Crystal & Symmetry & Functional & Remark & Result \\
\hline
Sc4ZnCd3Sn4 & Imm2 & GGA-PBEsol & - & cell volume per atom 21.2 Å^3/atom \\
Ba2AlAsO6 & Fm-3m & GGA-PBEsol & doubtful & static dielectric constant ε0 25.1 \\